Calculated properties

Ni(O2)2(SO4)2 (space group P-1) | HSE | computed smallest direct gap 0.81 eV
YNb2O5N (space group P1) | HSE | computed smallest direct gap 3.89 eV | computed SOC-corrected band gap 3.88 eV
ZnIn4P4S (space group R3m) | GW (G0W0@r²SCAN) | computed smallest direct gap 1.45 eV | Z(VBM) 0.76 | Z_CBM 0.79 | computed SOC-corrected band gap 1.42 eV | computed spin-orbit-corrected direct band-gap energy 1.42 eV
Rb6Zn2O5 (space group C2/m) | HSE | computed smallest direct gap 2.90 eV | computed SOC-corrected band gap 2.79 eV
Zn4NiSe5 (space group P1) | HSE | computed smallest direct gap 2.02 eV
C5H15Cl2NPW (space group P-1) | r²SCAN+rVV10 | computed smallest direct gap 2.37 eV | computed SOC-corrected band gap 2.28 eV
FrCl4F (space group C2/m) | HSE | computed smallest direct gap 3.86 eV | computed SOC-corrected band gap 3.82 eV | computed spin-orbit-corrected direct band-gap energy 3.83 eV
Sr2PdInO6 (space group P21/c) | HSE | computed smallest direct gap 0.39 eV
ZrTiSe4 (space group C2/m) | HSE | computed smallest direct gap 0.46 eV | computed SOC-corrected band gap 0.27 eV | computed spin-orbit-corrected direct band-gap energy 0.29 eV
C19H15NO2S (space group P-1) | HSE | computed smallest direct gap 2.93 eV | computed SOC-corrected band gap 2.93 eV
Sr2PbTiO6 (space group P21/c) | r²SCAN | computed smallest direct gap 2.43 eV | computed SOC-corrected band gap 2.32 eV
C19H15OP (space group P-1) | HSE | computed smallest direct gap 3.19 eV | computed SOC-corrected band gap 3.19 eV
Cs2GeOS2 (space group C2/m) | r²SCAN+rVV10 | computed smallest direct gap 3.37 eV
Tl2HgBr8 (space group C2/m) | HSE | computed smallest direct gap 2.27 eV | computed SOC-corrected band gap 2.14 eV | computed spin-orbit-corrected direct band-gap energy 2.16 eV
Pd2Pt2SeS3 (space group P-4m2) | HSE | computed smallest direct gap 0.86 eV | computed SOC-corrected band gap 0.66 eV | computed spin-orbit-corrected direct band-gap energy 0.66 eV
KNa2P3O9 (space group P-1) | HSE | computed smallest direct gap 7.18 eV | computed SOC-corrected band gap 7.16 eV
Li3Fe2O6 (space group C2/m) | HSE | computed smallest direct gap 0.99 eV
Rb2TiIBr5 (space group I4mm) | HSE | computed smallest direct gap 2.16 eV | computed SOC-corrected band gap 1.90 eV | computed spin-orbit-corrected direct band-gap energy 1.92 eV
pyrochlore Pt2In2O7 | HSE | computed smallest direct gap 3.82 eV | computed SOC-corrected band gap 3.59 eV | computed spin-orbit-corrected direct band-gap energy 3.59 eV
Cs2SbCl7 (space group Fm-3m) | r²SCAN+rVV10 | computed smallest direct gap 1.28 eV | computed SOC-corrected band gap 0.85 eV
GdHoCu2O2S2 (space group P4mm) | HSE (remark: 4f levels left out) | computed smallest direct gap 2.70 eV
MnSO4·5H2O (space group P-1) | HSE | computed smallest direct gap 5.19 eV
Na3Er3ThTe8 (space group R-3m) | HSE (remark: 4f levels left out) | computed smallest direct gap 1.77 eV | computed SOC-corrected band gap 1.46 eV | computed spin-orbit-corrected direct band-gap energy 1.46 eV
In4Sn3O12 (space group P1) | HSE | computed smallest direct gap 2.79 eV | computed SOC-corrected band gap 2.75 eV | computed spin-orbit-corrected direct band-gap energy 2.79 eV [expt.: In4Sn3O12 (R-3): optical gap = 3.5 eV (rough estimate from transmission spectrum, degenerate n-type sputtered film, optical transmission); In4Sn3O12 (phase not stated): optical gap = 3.5 eV (film, 1e+21 carriers per cm³, 298 K, rough value, sputtered at room temperature, degenerate n-type, optical transmission)]
NdMnPO (space group P4/nmm) | HSE (remark: 4f levels left out) | computed smallest direct gap 1.86 eV
AcHF4 (space group Cmcm) | HSE | computed smallest direct gap 9.27 eV | computed SOC-corrected band gap 9.08 eV | computed spin-orbit-corrected direct band-gap energy 9.08 eV
stannite-type Cu2FeGeSe4 | HSE | computed smallest direct gap 1.44 eV
CaHfBr6 (space group P-31m) | r²SCAN+rVV10 | computed smallest direct gap 2.98 eV | computed SOC-corrected band gap 2.90 eV
C6H18Cl2N18O4Zn (space group P3) | HSE | computed smallest direct gap 5.88 eV | computed SOC-corrected band gap 5.86 eV
Na4AgAt5 (space group R-3m) | HSE | computed smallest direct gap 2.58 eV | computed SOC-corrected band gap 1.69 eV | computed spin-orbit-corrected direct band-gap energy 1.69 eV
MoH2Br6 (space group P-1) | HSE | computed smallest direct gap 0.57 eV
CsLiPu2Se4 (space group Cmcm) | HSE | computed smallest direct gap 1.81 eV